First-principles data

rhombohedral InBiTe$_2$ (space group R-3m)
functional: r2SCAN meta-GGA
atomic volume: 33.7 Å³/atom

BaSr3In4As2P2 (space group Cm), 2 + 2 superlattice
functional: PET-MAD-S 1.6 (machine-learned potential)
bulk modulus B$_0$: 35 GPa

trigonal ordered Ti$_2$Al$_{0.5}$Ga$_{0.5}$O (space group P-3m1), superlattice, 2/2 stacking
functional: BEEF-vdW
atomic volume: 13.1 Å³/atom

MnFeAl4 (space group P4/mmm)
functional: PET-OMat-S (machine-learned potential)
C44: 143.5 GPa
polycrystalline Poisson's ratio ν (Hill average): 0.281
longitudinal sound velocity v$_l$ (polycrystalline): 7.098 km s⁻¹
transverse elastic wave velocity in the polycrystal: 3.916 km s⁻¹
Debye temperature from elastic constants: 551.9 K

trigonal CsAlAsH (space group P3m1)
functional: r2SCAN meta-GGA
atomic volume: 24.8 Å³/atom

tetragonal ordered W$_{0.5}$Mo$_{0.5}$Rh (space group P4/mmm)
functional: PET-OMat-S (machine-learned potential)
formation energy from the elements: -0.17 eV per atom

Ti4Sn2CP (space group P-6m2), 2 + 2 superlattice
functional: r2SCAN meta-GGA
calculated bandgap energy: 0.00 eV

monoclinic Hf$_2$Zr$_2$RuRh$_3$ (space group Cm), superlattice, 2/2 stacking
functional: r2SCAN meta-GGA
average distance d$_{avg}$ from Zr to the 5 nearest atoms: 2.755 Å
average distance d$_{avg}$ from Hf to the 5 nearest atoms: 2.742 Å